180° domain wall on the (31-40) plane in wurtzite ZnO, an IDB* with a kink every 3½ cells, whose step moves those kinks, at -2% biaxial strain across the polar axis by LDA on r2SCAN+rVV10 geometries (remark: not checked against measurements) -> EDW 238.4 mJ/m², domain-wall migration barrier per unit area 93.5 mJ/m²
180° domain wall on (010) in polar orthorhombic (Pca21) ZrO2, with the tetragonal pattern reversed and the polar layers in register, which is locally Pbca, at -2% biaxial strain across the polar axis by r2SCAN+rVV10 (remark: not checked against measurements) -> EDW -60.8 mJ/m², barrier for the whole wall to move one step with oxygen crossing the cation plane 160.4 mJ/m², field that removes the barrier for the whole wall to move at 0 K (with oxygen crossing the cation plane) 10 MV/cm, ΔP across the wall, with O crossing the cation plane 128.9 μC cm⁻², wall-normal expansion -4 pm
the 180° domain wall on (110) in polar orthorhombic (Pca21) Hf0.5Zr0.5O2, with the tetragonal pattern kept and the polar layers shifted by half a cell, cations ordered in planes that alternate along c by PBEsol (remark: not checked against measurements) -> EDW 371.4 mJ/m², DW motion barrier for a uniform one-step displacement of the whole wall, O confined to its cation tetrahedron 28.1 mJ/m², polarization jump across the domain wall, O kept within its cation tetrahedron 108.8 μC cm⁻²
(101) head-to-tail 90° domain wall in ferroelectric orthorhombic HfO2 (Pca21), a twin that exchanges a and c, by the operation (c,-b,a) by LDA on r2SCAN+rVV10 geometries (remark: not checked against measurements) -> EDW 640.6 mJ/m², DW motion barrier for a uniform one-step displacement of the whole wall, O confined to its cation tetrahedron 89.5 mJ/m²
180° domain wall on the (11-20) plane in wurtzite ZnS, the armchair inversion boundary by LDA on r2SCAN+rVV10 geometries (remark: not checked against measurements) -> EDW 209.7 mJ/m², domain-wall migration barrier per unit area 150.2 mJ/m²